With LAK on r2SCAN geometries, we obtain for an O atom (bonded to 2 In and 2 Zn; 3.74 Å from the defect) at interstitial H (charge -1; as a hydroxyl; nearest metals In at 2.5 Å, In at 2.7 Å, In at 2.8 Å, In at 2.8 Å and In at 3.1 Å) in amorphous In-Zn oxide (In:Zn = 1:1) (remark: such values missed their lab check; a learned potential made the glass; it may ionize in a larger cell; metals trap two of the electrons, and in HSE06 such forms are almost never as stable as charge +1) a quadrupole coupling C_Q of ¹⁷O of 2.42 MHz.